First-principles data

EuBi2O4Br (P4/mmm), Y substituting for Eu, 1 in 4 by DFT-HSE06 → density of states within about 0.4 eV of the Fermi level 0.000 states/eV per atom, net spin moment of the cell 18 μB, largest spin moment on one atom 5.990 μB
Sc2MoAl3 intermetallic (#166), Hf dopant on a Sc site (Hf_Sc), on 1 of 16 sublattice sites by HSEsol → density of states within about 0.4 eV of the Fermi level 0.518 states/eV per atom
V12Cr2FeRu intermetallic (#139) by DFT-r2SCAN → density of states within about 0.4 eV of the Fermi level 1.066 states/eV per atom, energy of mixing from V6CrRu and V6CrFe in the P4/mmm structure 1.887 meV/atom
Hf2Ge (hafnium germanide) (#189), neutral H interstitial defect (H_i), simulation box of 27 atoms by r2SCAN+SOC → density of states within about 0.4 eV of the Fermi level 0.388 states/eV per atom
Ag7In2Ga2Sn intermetallic (#65), Cd dopant on an Ag site (Cd_Ag) (next to 8 Ag and 4 Sn), on 1 of 14 sublattice sites by HSE12s → density of states within about 0.4 eV of the Fermi level 0.278 states/eV per atom
V3Mo3B4 (vanadium molybdenum boride) (#5), Nb dopant on a vanadium site (Nb_V) (6-fold site), on 1 of 9 sublattice sites by HSE03 → density of states within about 0.4 eV of the Fermi level 0.349 states/eV per atom
Fe4PdNi7 (P-1) by DFT-HSE06 → density of states within about 0.4 eV of the Fermi level 0.321 states/eV per atom, spin polarisation near the Fermi level -35.63 %, largest spin moment on one atom 3.373 μB
Y4Ag intermetallic (#87), neutral Y interstitial (Y_i), simulation box of 25 atoms by DFT-PBEsol → density of states within about 0.4 eV of the Fermi level 1.297 states/eV per atom
Mg2Sc3Ag intermetallic (#123) by DFT-r2SCAN → density of states within about 0.4 eV of the Fermi level 0.943 states/eV per atom
Hf2Co2Zn (Immm) by DFT-PBEsol (remark: doubtful: it relaxed to a cell whose proportions differ from the given one's by over 8%) → density of states within about 0.4 eV of the Fermi level 0.834 states/eV per atom
Ti3TaNb3C7 (titanium tantalum niobium carbide) (#160), N dopant on a C site (N_C) (site 5 of 7), x_N = 4.76% by DFT-r2SCAN → density of states within about 0.4 eV of the Fermi level 0.293 states/eV per atom
SnSi5 (tin silicide) (#36), Ga dopant on a Si site (Ga_Si) (site 2 of 5), on 1 of 30 sublattice sites by DFT-PBEsol → density of states within about 0.4 eV of the Fermi level 0.078 states/eV per atom
V2Rh3Pt (Cmmm) by DFT-r2SCAN → density of states within about 0.4 eV of the Fermi level 0.886 states/eV per atom
Pd12CuIn3 (P4/mmm) by r2SCAN+D3(BJ)-ATM+SOC → density of states within about 0.4 eV of the Fermi level 0.738 states/eV per atom
ZrPdAs (zirconium palladium arsenide) (#157), neutral antisite As on the Pd sublattice (As_Pd), simulation box of 27 atoms by DFT-r2SCAN → density of states within about 0.4 eV of the Fermi level 0.472 states/eV per atom
6H-BaFeO3 (P63/mmc), B substituting for O (site 1 of 2), 1 in 18 by DFT-HSE06 (remark: doubtful: the cell isn't fully relaxed) → density of states within about 0.4 eV of the Fermi level 0.000 states/eV per atom, net spin moment of the cell 23 μB, largest spin moment on one atom 4.105 μB